Calculated properties

Task: estimate the result of a mean-field microkinetic model on RPBE//rev-vdW-DF2 (worse than guessing on published processes) for Mo thermal ALD on Mo(111) with MoO2Cl2 as the precursor and HCOOH as the co-reactant (doses: 10 Pa for 2 s then 100 Pa for 10 s, with 5 s purges) (remark: this model missed its lab check; a real surface may go on oxidising; no growth of Mo; that may be false, as this functional puts deposition too far uphill).
Answer: net per-cycle Mo growth at 100 °C 0.00 atoms/nm², net per-cycle Mo growth at 200 °C 0.00 atoms/nm² and net per-cycle Mo growth at 300 °C -0.0094 atoms/nm²

Task: estimate the result of a mean-field microkinetic model on optB88-vdW//rev-vdW-DF2 (worse than guessing on published processes) for thermal ALD of Mo5Si3 on Si-terminated Mo5Si3(110) from MoH2Cp2, then SiHCl3, then H2 (doses: 10 Pa for 2 s then 100 Pa for 10 s then 100 Pa for 10 s, with 5 s purges) (remark: this model missed its lab check; the model has no sink for the precursor's carbon, so any that stays limits growth; some by-products' volatility is assumed; no growth of Mo5Si3, with solid MoC favoured; that may be false, as this functional puts deposition too far uphill).
Answer: net per-cycle Mo growth at 300 °C 0.00 atoms/nm², net per-cycle Si growth at 300 °C 0.00 atoms/nm², net per-cycle Mo growth at 400 °C 0.00 atoms/nm² and net per-cycle Si growth at 400 °C 0.00 atoms/nm²

Q: What does a mean-field microkinetic model on optB88-vdW//rev-vdW-DF2 (worse than guessing on published processes) give for thermal ALD of MoSi2 on Si-terminated tetragonal MoSi2(112) from Mo(N(CH3)2)4, then SiCl4, then H2 (doses: 10 Pa for 2 s then 100 Pa for 10 s then 100 Pa for 10 s, with 5 s purges) (remark: this model missed its lab check; growth from the precursor alone may be false; the model has no sink for the precursor's carbon, so any that stays limits growth; no growth of MoSi2, with solid Si3N4 favoured; that may be false, as this functional puts deposition too far uphill)?
A: The net per-cycle Mo growth at 100 °C is 0.011 atoms/nm² and the net per-cycle Si growth at 100 °C is -0.0081 atoms/nm².